DFT results

[optB86b-vdW] 4-layer GaS with AbbA CaaC BccB CbbC stacking, stacking written from the bottom layer up, anion sites capitalized (remark: not checked against measurements; this method probably binds layers somewhat too strongly): interlayer binding energy (per interface) = 19.23 meV/Å²
[optB86b-vdW] 7-layer WS2 with AbA BcB CaC AbA BcB CaC AbA stacking, stacking written from the bottom layer up, anion sites capitalized (remark: not checked against measurements; this method probably binds layers somewhat too strongly): interlayer binding energy (per interface) = 25.16 meV/Å²
[r2SCAN+rVV10] 5-layer stack of H-MoTe2 in AbA BcB CaC BcB CaC stacking, stacking written from the bottom layer up, anion sites capitalized (remark: not checked against measurements): interlayer binding energy (per interface) = 21.64 meV/Å², electrostatic potential step (vacuum above minus below) = -105.7 mV, out-of-plane 2D polarization (positive upward) = -0.936 pC/m
[DFT (LDA)] AbbA BccB → AbbA CaaC sliding of GaSe-type Ga2SeTe (Se-Ga-Ga-Te from the bottom) on GaSe-type Ga2SeTe (Te-Ga-Ga-Se from the bottom), stacking written from the bottom layer up, anion sites capitalized (remark: not checked against measurements; the LDA lacks long-range dispersion): interlayer binding energy = 9.65 meV/Å²
[rev-vdW-DF2] monolayer boron phosphide on a polar monolayer of CuInP2Se6, 2×2 on 1×1 cells, the polar layer strained to fit, the polar layer's dipole away from boron phosphide, which lies on its side without the Cu (remark: not checked against measurements; sensitive to the choice of valence shells): interlayer binding energy = 16.30 meV/Å², interlayer spacing between the facing atomic planes = 3.610 Å
[rev-vdW-DF2] 4L InSe (stacking sequence AbbA CaaC AccA CbbC, from the bottom), stacking written from the bottom layer up, anion sites capitalized (remark: not checked against measurements; sensitive to the choice of valence shells): interlayer binding energy (per interface) = 15.74 meV/Å²
[rev-vdW-DF2] stack of α-In2Se3-type In2S3 (fourfold side down), α-In2Se3-type In2S3 (fourfold side up) and α-In2Se3-type In2S3 (fourfold side down) (bottom to top) in AbBcA BcAaB AbBcA stacking, stacking written from the bottom layer up, anion sites capitalized (remark: not checked against measurements; this method probably binds layers somewhat too strongly): interlayer binding energy (per interface) = 16.25 meV/Å²
[rev-vdW-DF2] a 5-layer stack of MoSe2 in AbA BcB AbA BcB CaC stacking, sites lettered from the bottom, anions in capitals (remark: not checked against measurements; sensitive to the choice of valence shells): interlayer binding energy (per interface) = 22.60 meV/Å²
[optB86b-vdW] van der Waals stack of 5 MoS2 monolayers arranged as AbA BaB AbA BaB AbA, stacking written from the bottom layer up, anion sites capitalized (remark: not checked against measurements; this method probably binds layers somewhat too strongly): interlayer binding energy (per interface) = 25.34 meV/Å²